Computed values

r²SCAN+rVV10 with independent particles and r²SCAN+rVV10's gap, where absorption reaches 1 per μm run on paraelectric SbSI (remark: by direct transitions alone, 0.11 eV above the indirect gap) finished: photon energy at which the absorption coefficient reaches 1 μm⁻¹ = 2.00 eV
r²SCAN with independent particles and HSE06's gap, where absorption reaches 1 per μm run on monoclinic Ti₃Ba₈SiS₁₆ (space group #6) finished: photon energy at which the absorption coefficient reaches 1 μm⁻¹ = 3.23 eV
r²SCAN+rVV10 with independent particles and HSE06's gap, where absorption reaches 1 per μm run on ilmenite-type AgSbO₃ (remark: 0.59 eV above the gap) finished: photon energy at which the absorption coefficient reaches 1 μm⁻¹ = 2.38 eV
r²SCAN with independent particles and G0W0's gap, where absorption reaches 1 per μm run on trigonal MoTaLiO₆ (space group #159), gap: G0W0, wavelength: 285, thickness: 500 (remark: by direct transitions alone, 0.05 eV above the indirect gap) finished: photon energy at which the absorption coefficient reaches 1 μm⁻¹ = 3.73 eV
r²SCAN with independent particles and HSE06's gap, where absorption reaches 1 per μm run on tetragonal Sr₂H₂ICl (space group #99), gap: HSE06, wavelength: 1064, thickness: 500 (remark: by direct transitions alone, 0.67 eV above the indirect gap) finished: photon energy at which the absorption coefficient reaches 1 μm⁻¹ = 5.40 eV
r²SCAN+rVV10 with independent particles and r²SCAN+rVV10's gap, where absorption reaches 1 per μm run on hexagonal SnMgNa₅Sb (space group #187) finished: photon energy at which the absorption coefficient reaches 1 μm⁻¹ = 0.71 eV
r²SCAN with independent particles and HSE06's gap, where absorption reaches 1 per μm run on cubic MoZnBa₂O₆ (space group #225), gap: HSE06, wavelength: 589, thickness: 500 (remark: by direct transitions alone, 0.24 eV above the indirect gap) finished: photon energy at which the absorption coefficient reaches 1 μm⁻¹ = 3.87 eV
r²SCAN+rVV10 with independent particles and HSE06's gap, where absorption reaches 1 per μm run on orthorhombic GaTeCl (space group #58) (remark: by direct transitions alone, 0.15 eV above the indirect gap) finished: photon energy at which the absorption coefficient reaches 1 μm⁻¹ = 3.18 eV
r²SCAN with independent particles and r²SCAN's gap, where absorption reaches 1 per μm run on tetragonal Ga₅In₄Cs₃ (space group #119) (remark: by direct transitions alone, 0.22 eV above the indirect gap) finished: photon energy at which the absorption coefficient reaches 1 μm⁻¹ = 0.45 eV
r²SCAN with independent particles and G0W0's gap, where absorption reaches 1 per μm run on tetragonal Al₂CaSe₄ (space group #97) (remark: by direct transitions alone, 0.20 eV above the indirect gap) finished: photon energy at which the absorption coefficient reaches 1 μm⁻¹ = 4.73 eV
r²SCAN with independent particles and HSE06's gap, where absorption reaches 1 per μm run on CaAl2C2 (space group P-3m1) (remark: by direct transitions alone, 1.18 eV above the indirect gap) finished: photon energy at which the absorption coefficient reaches 1 μm⁻¹ = 2.77 eV
r²SCAN with independent particles and HSE06's gap, where absorption reaches 1 per μm run on monoclinic CaBr₂O₄ (space group #12), gap: HSE06, wavelength: 589, thickness: 500 (remark: by direct transitions alone, 0.08 eV above the indirect gap) finished: photon energy at which the absorption coefficient reaches 1 μm⁻¹ = 2.91 eV
r²SCAN+rVV10 with independent particles and HSE06's gap, where absorption reaches 1 per μm run on NaNbO2 (space group P63/mmc) (remark: by direct transitions alone, 0.29 eV above the indirect gap) finished: photon energy at which the absorption coefficient reaches 1 μm⁻¹ = 2.58 eV
r²SCAN with independent particles and HSE06's gap, where absorption reaches 1 per μm run on monoclinic NbOBr₂ (space group #5), gap: HSE06, wavelength: 589, thickness: 500 (remark: by direct transitions alone, 0.33 eV above the indirect gap) finished: photon energy at which the absorption coefficient reaches 1 μm⁻¹ = 2.06 eV
r²SCAN+rVV10 with independent particles and r²SCAN+rVV10's gap, where absorption reaches 1 per μm run on InGaTe5 (space group I-4), gap: own, wavelength: 589, thickness: 500 finished: photon energy at which the absorption coefficient reaches 1 μm⁻¹ = 1.29 eV
r²SCAN with independent particles and HSE06's gap, where absorption reaches 1 per μm run on ilmenite SnTiO₃ (remark: by direct transitions alone, 0.50 eV above the indirect gap) finished: photon energy at which the absorption coefficient reaches 1 μm⁻¹ = 2.68 eV
r²SCAN with independent particles and HSE06's gap, where absorption reaches 1 per μm run on RbCu2TaS4 (space group Ama2) finished: photon energy at which the absorption coefficient reaches 1 μm⁻¹ = 3.33 eV
r²SCAN with independent particles and HSE06's gap, where absorption reaches 1 per μm run on rhombohedral Cs₃P₁₁ (space group #155) (remark: by direct transitions alone, 0.03 eV above the indirect gap) finished: photon energy at which the absorption coefficient reaches 1 μm⁻¹ = 2.67 eV
r²SCAN+rVV10 with independent particles and HSE06's gap, where absorption reaches 1 per μm run on orthorhombic CuNaCO₃ (space group #73) (remark: by direct transitions alone, 0.06 eV above the indirect gap) finished: photon energy at which the absorption coefficient reaches 1 μm⁻¹ = 3.89 eV
r²SCAN with independent particles and r²SCAN's gap, where absorption reaches 1 per μm run on trigonal GaSrGeH (space group #156) (remark: by direct transitions alone, 0.18 eV above the indirect gap) finished: photon energy at which the absorption coefficient reaches 1 μm⁻¹ = 1.04 eV
r²SCAN with independent particles and G0W0's gap, where absorption reaches 1 per μm run on rhombohedral Ge₂TeSe (space group #160), gap: G0W0, wavelength: 1064, thickness: 500 (remark: by direct transitions alone, 0.54 eV above the indirect gap) finished: photon energy at which the absorption coefficient reaches 1 μm⁻¹ = 1.14 eV
r²SCAN+rVV10 with independent particles and r²SCAN+rVV10's gap, where absorption reaches 1 per μm run on orthorhombic GeTeSe (space group #24) (remark: by direct transitions alone, 0.86 eV above the indirect gap) finished: photon energy at which the absorption coefficient reaches 1 μm⁻¹ = 1.68 eV
an independent-particle absorption spectrum (r²SCAN+D4, shifted to HSE06's gap) run on POBr9 (space group P21/m) (remark: by direct transitions alone, 0.11 eV above the indirect gap) finished: photon energy at which the absorption coefficient reaches 1 μm⁻¹ = 2.86 eV
r²SCAN with independent particles and HSE06's gap, where absorption reaches 1 per μm run on BS2 (space group Cm) (remark: by direct transitions alone, 0.73 eV above the indirect gap) finished: photon energy at which the absorption coefficient reaches 1 μm⁻¹ = 4.02 eV
an independent-particle absorption spectrum (r²SCAN, shifted to HSE06's gap) run on orthorhombic SbIF₂ (space group #38) finished: photon energy at which the absorption coefficient reaches 1 μm⁻¹ = 1.19 eV, high-frequency dielectric constant ε_∞ in the independent-particle approximation = 11.55, theoretical absorption onset offset E_onset − E_g = 0.01 eV
r²SCAN with independent particles and HSE06's gap, where absorption reaches 1 per μm run on rhombohedral NiMgO₃ (space group #148), gap: HSE06, wavelength: 589, thickness: 500 (remark: by direct transitions alone, 0.07 eV above the indirect gap) finished: photon energy at which the absorption coefficient reaches 1 μm⁻¹ = 3.19 eV
r²SCAN+rVV10 with independent particles and r²SCAN+rVV10's gap, where absorption reaches 1 per μm run on Na2LiP (space group Cmcm) (remark: by direct transitions alone, 0.27 eV above the indirect gap) finished: photon energy at which the absorption coefficient reaches 1 μm⁻¹ = 1.55 eV
r²SCAN+rVV10 with independent particles and HSE06's gap, where absorption reaches 1 per μm run on tetragonal BaLi₂GeSe₄ (space group #121) (remark: 1.11 eV above the gap) finished: photon energy at which the absorption coefficient reaches 1 μm⁻¹ = 3.37 eV
r²SCAN+rVV10 with independent particles and HSE06's gap, where absorption reaches 1 per μm run on Rb2O2 (space group Immm) (remark: by direct transitions alone, 0.48 eV above the indirect gap) finished: photon energy at which the absorption coefficient reaches 1 μm⁻¹ = 3.95 eV
an independent-particle absorption spectrum (r²SCAN, shifted to HSE06's gap) run on orthorhombic VInO₄ finished: photon energy at which the absorption coefficient reaches 1 μm⁻¹ = 4.97 eV, high-frequency dielectric constant ε_∞ in the independent-particle approximation = 4.00, Abbe number V_d = 26.9, spread of the absorption onset energy E_onset between polarisations = 0.14 eV, theoretical absorption onset offset E_onset − E_g = 0.26 eV
r²SCAN+rVV10 with independent particles and HSE06's gap, where absorption reaches 1 per μm run on Ba4AcSbTe4 (space group I4/mmm) finished: photon energy at which the absorption coefficient reaches 1 μm⁻¹ = 0.85 eV
r²SCAN+rVV10 with independent particles and HSE06's gap, where absorption reaches 1 per μm run on Y2O2(O2) (space group C2/m), gap: HSE06, wavelength: 589, thickness: 500 (remark: by direct transitions alone, 0.25 eV above the indirect gap) finished: photon energy at which the absorption coefficient reaches 1 μm⁻¹ = 5.99 eV